Simulation summary

* HF attack on the germanium model cluster Ge(GeH3)(OH)2-GeH3 with Ge–Ge bond rupture in aqueous solution, with 2 extra water molecules treated explicitly, 1 mol L⁻¹ etchant, direct pathway involving no adduct: ωB97M-V/C-PCM//B3LYP-D4 (remark: this method missed its lab check; in ωB97M-V/SMD it lies below a neighboring minimum, so is no barrier from that side) Gibbs free energy of the second transition state (H transfer) relative to the separated reactants at 25 °C 132.6 kJ mol⁻¹
* SiC (F-43m), W on Si's site at the Si core of the Lomer edge dislocation, Burgers vector 1/2⟨110⟩, line along ⟨110⟩, glide plane (001), core structure: 5/7 ring, one defect per 12.3 Å of line: HSE06 on r2SCAN geometries (remark: the same calculation in r2SCAN missed its lab check in Si; the crystal between the cell's cores is strongly sheared) E_b to the dislocation (E_b > 0 attractive), E_F at midgap, q_core = +2, q_bulk = +1 1.38 eV, defect–dislocation binding energy for q = +2, positive for attraction 1.40 eV, defect–dislocation binding energy for q = +1, positive for attraction 1.37 eV, defect–dislocation binding energy for q = 0, positive for attraction 1.54 eV